| compound | space group | system | functional | DOS within ~0.4 eV of E$_F$ [states/eV per atom] | spin polarization P close to the Fermi level [%] | net μ$_{spin}$ per cell [Bohr magnetons] | max. atomic spin moment m$_s$ [Bohr magnetons] |
|---|---|---|---|---|---|---|---|
| GdOs$_2$Si$_2$ | #139 | Fe$_{\mathrm{Os}}$, 1 in every 10 substituted | r²SCAN | 0.543 | -16.03 | 37.2 | 6.818 |